First-principles data

rev-vdW-DF2 gives Pd3Pb2Se2 [R-3m] a density of states within about 0.4 eV of the Fermi level of 0.379 states/eV per atom.
PBEsol predicts that CaRhGa3 [I4mm] has a density of states within about 0.4 eV of the Fermi level of 0.473 states/eV per atom.
PBEsol predicts that Mg_In (next to 4 Ag and 6 Au) in Au3Ag2In3 [C2/m] (substituted fraction x = 1/9) has a density of states within about 0.4 eV of the Fermi level of 0.280 states/eV per atom.
r2SCAN gives Ta2CoAl3 [R-3m] a density of states within about 0.4 eV of the Fermi level of 0.732 states/eV per atom.
HSE06 gives Zn_Ge (next to 1 Ge, 2 Ir and 1 Rh) in Ca2IrRhGe4 [Amm2] (substituted fraction x = 1/16) a density of states within about 0.4 eV of the Fermi level of 0.316 states/eV per atom.
HSE06 gives La_Sr in Sr2NiTaO6 [I4/m] (substituted fraction x = 1/8) a density of states within about 0.4 eV of the Fermi level of 0.074 states/eV per atom, a spin polarisation near the Fermi level of 100 %, a net spin moment of the cell of 5 μB and a largest spin moment on one atom of 1.246 μB.
HISS predicts that Ba2GaAl4Si3 [P-4m2] has a density of states within about 0.4 eV of the Fermi level of 0.283 states/eV per atom.
HSE06 gives neutral V_In in ZrAg2In [Fm-3m] (periodic cell with 32 atoms) a density of states within about 0.4 eV of the Fermi level of 0.311 states/eV per atom.
MS-B86bl predicts that Sc3Ru2Cu [P4/mmm] has a density of states within about 0.4 eV of the Fermi level of 0.524 states/eV per atom.
MS-B86bl gives Y6As2PTe3 [P-1] a density of states within about 0.4 eV of the Fermi level of 0.340 states/eV per atom.
rVV10 predicts that As substituting for Se (next to 3 Mo) in TiMo3Se6Te2 [Imm2] (1 in 12) has a density of states within about 0.4 eV of the Fermi level of 0.634 states/eV per atom.
BEEF-vdW gives LaNiP [P63/mmc] a density of states within about 0.4 eV of the Fermi level of 0.543 states/eV per atom.
PBEsol predicts that Co substituting for Fe (site 1 of 2) in TaFe2Pt [I-4m2] (1 in 18) has a density of states within about 0.4 eV of the Fermi level of 0.873 states/eV per atom, a spin polarisation near the Fermi level of -47.10 %, a net spin moment of the cell of 31.36 μB and a largest spin moment on one atom of 2.039 μB.
N12 predicts that neutral Ga_Pt in Ir3PtGa4 [P4/mmm] (periodic cell with 32 atoms) has a density of states within about 0.4 eV of the Fermi level of 0.334 states/eV per atom.
r2SCAN predicts that neutral Au_Ga in AuCu5Ga2 [I4/mmm] (periodic cell with 32 atoms) has a density of states within about 0.4 eV of the Fermi level of 0.290 states/eV per atom.
HISS predicts that Mn_Ti (14-fold site) in Ti5Ni3 [P4/mmm] (substituted fraction x = 1/20) (remark: doubtful: the cell isn't fully relaxed) has a density of states within about 0.4 eV of the Fermi level of 0.592 states/eV per atom.
mBEEF gives Ta2Sn4Pt2PSe15 [P3m1] (two solute atoms far from each other) a density of states within about 0.4 eV of the Fermi level of 0.293 states/eV per atom.
HSE06 predicts that Ru_Ir (site 2 of 3) in Y2FeIr4P3 [C222] (substituted fraction x = 1/12) has a density of states within about 0.4 eV of the Fermi level of 0.241 states/eV per atom, a spin polarisation near the Fermi level of -18.34 %, a net spin moment of the cell of 8.097 μB and a largest spin moment on one atom of 3.104 μB.
LDA predicts that W_Ti in TiIrSi [P31m] (substituted fraction x = 1/9) has a density of states within about 0.4 eV of the Fermi level of 0.647 states/eV per atom.
PBEsol gives Pt2NiAl3 [R3m] a density of states within about 0.4 eV of the Fermi level of 0.501 states/eV per atom, a shear modulus (Hill average) of 20.28 GPa, a Young's modulus (Hill average) of 58.15 GPa, an elastic constant C11 of 165.4 GPa, an elastic constant C12 of 135.9 GPa and an elastic constant C13 of 128.9 GPa.
LDA gives YSi3 [I4/mmm] a density of states within about 0.4 eV of the Fermi level of 0.373 states/eV per atom.
HSE06 predicts that Hg_Ga in RuPdGaAl [Pmmm] (substituted fraction x = 1/8) has a density of states within about 0.4 eV of the Fermi level of 0.167 states/eV per atom.
vdW-DF-C09 predicts that Sr2ZnGeN [P-1] has a density of states within about 0.4 eV of the Fermi level of 0.545 states/eV per atom.
r2SCAN+SOC gives Mg2InCuAl3Ge2 [Amm2] a density of states within about 0.4 eV of the Fermi level of 0.293 states/eV per atom and an energy of mixing from Mg3CuAl3Ge2 and In3CuAl3Ge2 in the P-62m structure of 17.61 meV/atom.